Computed values

## orthorhombic BeCdSe2 (beryllium cadmium selenide) (No. 31)
PBEsol results
frequency of the lowest Γ-point optical mode (negative values denote imaginary frequencies): 38.16 cm^-1

## L21 TiPd2In
PBEsol results
frequency of the lowest Γ-point optical mode (negative values denote imaginary frequencies): 86.70 cm^-1

## tetragonal CuZn8 intermetallic (No. 139)
PBEsol results
frequency of the lowest Γ-point optical mode (negative values denote imaginary frequencies): 95.25 cm^-1

## monoclinic BaYCuSe3 (barium yttrium copper selenide) (No. 11)
PET-OMat-S (machine-learned potential) results
frequency of the lowest Γ-point optical mode (negative values denote imaginary frequencies): 37.00 cm^-1

## orthorhombic Pd3NiZn2 intermetallic (No. 65)
r2SCAN results
remark: doubtful
frequency of the lowest Γ-point optical mode (negative values denote imaginary frequencies): -264.1 cm^-1

## monoclinic CaMgAuIn intermetallic (No. 12)
PBEsol results
frequency of the lowest Γ-point optical mode (negative values denote imaginary frequencies): 58.72 cm^-1

## trigonal Mg2Pd3Sb (magnesium palladium antimonide) (No. 164)
PBEsol results
frequency of the lowest Γ-point optical mode (negative values denote imaginary frequencies): 71.66 cm^-1

## orthorhombic RbAgH2Br4 (No. 23)
PBEsol results
frequency of the lowest Γ-point optical mode (negative values denote imaginary frequencies): 23.79 cm^-1

## rhombohedral K3LaBr6 (potassium lanthanum bromide) (No. 148)
PET-OMat-S (machine-learned potential) results
frequency of the lowest Γ-point optical mode (negative values denote imaginary frequencies): 22.67 cm^-1

## tetragonal Zr2Ni2Sb (zirconium nickel antimonide) (No. 127)
PBEsol results
frequency of the lowest Γ-point optical mode (negative values denote imaginary frequencies): 96.15 cm^-1

## trigonal MgBeZn2Te4 (magnesium beryllium zinc telluride) (No. 156)
PBEsol results
frequency of the lowest Γ-point optical mode (negative values denote imaginary frequencies): 31.22 cm^-1

## hexagonal Y4ZnC2Bi (No. 187)
MACE-MPA-0 (machine-learned potential) results
frequency of the lowest Γ-point optical mode (negative values denote imaginary frequencies): 35.98 cm^-1

## tetragonal HfPd2Au intermetallic (No. 123)
MACE-MPA-0 (machine-learned potential) results
frequency of the lowest Γ-point optical mode (negative values denote imaginary frequencies): 86.11 cm^-1

## BSi2As (I-42d)
PBEsol results
frequency of the lowest Γ-point optical mode (negative values denote imaginary frequencies): 143.3 cm^-1

## hexagonal ZrAuIn intermetallic (No. 194)
PBEsol results
frequency of the lowest Γ-point optical mode (negative values denote imaginary frequencies): 38.79 cm^-1

## trigonal VWTaC3 (vanadium tungsten tantalum carbide) (No. 156)
PBEsol results
frequency of the lowest Γ-point optical mode (negative values denote imaginary frequencies): 98.70 cm^-1

## CsKAgSb (Ama2)
PBEsol results
frequency of the lowest Γ-point optical mode (negative values denote imaginary frequencies): 36.06 cm^-1

## BaAu2VSe4 (I222)
SevenNet-l3i5 (machine-learned potential) results
frequency of the lowest Γ-point optical mode (negative values denote imaginary frequencies): -32.87 cm^-1

## tetragonal Y5Bi4Te (yttrium bismuth telluride) (No. 87)
PET-OMat-S (machine-learned potential) results
frequency of the lowest Γ-point optical mode (negative values denote imaginary frequencies): 46.41 cm^-1

## In3BiTe (P21/m)
PET-MAD-S 1.6 (machine-learned potential) results
remark: doubtful: it relaxed to a cell whose proportions differ from the given one's by over 8%
frequency of the lowest Γ-point optical mode (negative values denote imaginary frequencies): 17.68 cm^-1

## NiAgCu2Al6 (P3m1)
PBEsol results
frequency of the lowest Γ-point optical mode (negative values denote imaginary frequencies): 78.09 cm^-1

## rhombohedral IrPt2Sn4 intermetallic (No. 166)
PET-OMat-S (machine-learned potential) results
frequency of the lowest Γ-point optical mode (negative values denote imaginary frequencies): 46.67 cm^-1

## tetragonal Y3Ru2Au intermetallic (No. 123)
PBEsol results
frequency of the lowest Γ-point optical mode (negative values denote imaginary frequencies): 58.12 cm^-1

## tetragonal WRuNi2 intermetallic (No. 119)
PET-OMat-S (machine-learned potential) results
frequency of the lowest Γ-point optical mode (negative values denote imaginary frequencies): 141.6 cm^-1

## tetragonal CdHg4Te5 (cadmium mercury telluride) (No. 119)
PBEsol results
frequency of the lowest Γ-point optical mode (negative values denote imaginary frequencies): 18.95 cm^-1

## rhombohedral CsLaTe2 (cesium lanthanum telluride) (No. 160)
SevenNet-0 (machine-learned potential) results
frequency of the lowest Γ-point optical mode (negative values denote imaginary frequencies): 32.94 cm^-1

## VCr2Mn (F-43m)
SevenNet-l3i5 (machine-learned potential) results
frequency of the lowest Γ-point optical mode (negative values denote imaginary frequencies): 201.0 cm^-1

## monoclinic Y2NiGe (yttrium nickel germanide) (No. 11)
PBEsol results
frequency of the lowest Γ-point optical mode (negative values denote imaginary frequencies): 83.16 cm^-1

## monoclinic Na2HgF4 (sodium mercury fluoride) (No. 12)
PBEsol results
frequency of the lowest Γ-point optical mode (negative values denote imaginary frequencies): 67.38 cm^-1
mean high-frequency relative permittivity: 2.382
mean long-wavelength refractive index: 1.543

## monoclinic Mn2Fe3 intermetallic (No. 12)
PET-OMat-S (machine-learned potential) results
frequency of the lowest Γ-point optical mode (negative values denote imaginary frequencies): 137.1 cm^-1

## tetragonal CaFeSn3 intermetallic (No. 107)
MACE-MPA-0 (machine-learned potential) results
frequency of the lowest Γ-point optical mode (negative values denote imaginary frequencies): 53.49 cm^-1

## tetragonal Ta2WO6 (tantalum tungsten oxide) (No. 136)
PET-OMat-S (machine-learned potential) results
remark: doubtful: it relaxed to a cell whose proportions differ from the given one's by over 8%
frequency of the lowest Γ-point optical mode (negative values denote imaginary frequencies): 68.59 cm^-1